Calculated properties

Compound	Case	Functional	Remark	Result
amorphous phase of In-Ga-Zn-O with 2:1:2 cation stoichiometry	O atom (bonded to 2 In and 2 Zn; 3.81 Å from the defect) at interstitial H (charge -1; as a hydroxyl; nearest metals Ga at 2.3 Å, In at 2.4 Å, Zn at 2.7 Å, In at 2.7 Å and Zn at 2.8 Å)	r²SCAN	such values missed their lab check; a learned potential made the glass; it may ionize in a larger cell; metals trap two of the electrons, and in HSE06 such forms are almost never as stable as charge +1	C_Q(¹⁷O) 3.14 MHz; quadrupole asymmetry parameter η 0.58
InGaZnO4 (amorphous, low density, 5.24 g/cm³)	O atom (bonded to 1 In, 1 Ga and 1 Zn; 3.23 Å from the defect) at an O vacancy (charge 0; the missing O was bonded to 2 In and 2 Zn; nearest metals In at 1.7 Å, Zn at 1.9 Å, In at 2.1 Å, Zn at 2.1 Å and Ga at 3.4 Å)	LAK on r2SCAN geometries	such values missed their lab check; a learned potential made the glass	C_Q(¹⁷O) 4.23 MHz
indium zinc oxide (amorphous, 1 In per 1 Zn)	O atom (bonded to 2 In and 1 Zn; 3.14 Å from the defect) at an O vacancy holding two H (charge 0; as two H on metals; the missing O was bonded to 4 In; nearest metals In at 2.1 Å, In at 2.2 Å, In at 2.2 Å, In at 2.3 Å and Zn at 3.5 Å)	r²SCAN	such values missed their lab check; a learned potential made the glass	C_Q(¹⁷O) 3.58 MHz; quadrupole asymmetry parameter η 0.86
amorphous phase of In-Ga-Zn-O with 2:1:1 cation stoichiometry	O atom (of a hydroxyl; neighbours Zn at 1.92 Å (which has 4 O), In at 2.28 Å (6 O), In at 2.33 Å (5 O); H at 0.991 Å; 0.99 Å from the defect) at interstitial H (charge -1; as a hydroxyl; nearest metals Zn at 2.4 Å, Zn at 2.5 Å, In at 2.6 Å, In at 2.8 Å and In at 3.0 Å)	r²SCAN	such values missed their lab check; a learned potential made the glass; metals trap two of the electrons, and in HSE06 such forms are almost never as stable as charge +1	C_Q(¹⁷O) -4.15 MHz; quadrupole asymmetry parameter η 0.78